Simulation summary

crystal, symmetry, system, functional, remark, result
CsCuCdS2, Cmme, -, DFT-LDA, -, formation energy -0.8 eV per atom
Sc4CS3, Cmmm, -, HISS, -, elastic Debye temperature 637.4 K
K2SiH6, P-3m1, "(11-20) surface plane, 7.9 Å thick layer", HSE, -, computed smallest direct gap 2.241 eV
VAlO3, P2_1/m, "(100) surface plane, 4.9 Å thick layer", r2SCAN+D3(BJ), not the ground state, electron affinity 4.0 eV
Ta2TiO6, P42/mnm, "(001) surface, 4.4 Å film", MACE-MPA-0 (machine-learned potential), -, surface energy 1.7 J/m²
ScZn2, P6/mmm, -, vdW-DF2, -, density of states within about 0.4 eV of the Fermi level 0.728 states/eV per atom
Mg3Zn5S5Te3, P3m1, "Sb substituting for S (site 5 of 5), 1 in 15", GGA-PBEsol, doubtful, net spin moment of the cell 0.302 μB; largest spin moment on one atom 0.048 μB
YScInN3, Pmmn, "(010) surface plane, 4.7 Å thick layer", HISS, doubtful: it includes the strain energy of another functional's geometry, surface energy 1.0 J/m²
cubic antiperovskite Fe3ZnC, -, "Au on the Zn site, 1 out of 8", AM05, doubtful, net spin moment of the cell 34.86 μB
Sc3GaAl2P6, C222, -, HSE, -, volume 20 Å³ per atom
Cd6STe5, P3m1, "neutral Cd vacancy (site 4 of 6), 36-atom cell, from the pure elements", MACE-MPA-0 (machine-learned potential), -, formation energy 1.8 eV
Zr5TiC6, C2/m, "(100) surface, 6.9 Å film", HSE, -, computed band gap 0.0 eV
Hf5Rh4Zn, P4/mmm, -, GGA-PBEsol, -, density of states within about 0.4 eV of the Fermi level 0.736 states/eV per atom
Cu8Sn, I4/mmm, "neutral Sn on the Cu site (next to 10 Cu and 2 Sn), periodic cell with 27 atoms", GGA-PBEsol, -, density of states within about 0.4 eV of the Fermi level 0.309 states/eV per atom
Rb2AcLaS4, P2/m, "Sb substituting for S (next to 2 Ac, 1 La and 3 Rb), 1 in 16", r2SCAN+D4, -, net spin moment of the cell 1 μB; largest spin moment on one atom 0.541 μB
YCu2O4, I4_1/a, -, MACE-MPA-0 (machine-learned potential), -, shear modulus (Hill average) 53.12 GPa; Young's modulus (Hill average) 142.4 GPa; elastic constant C11 205.3 GPa; elastic constant C12 103.7 GPa; elastic constant C13 101.8 GPa; elastic constant C33 341.7 GPa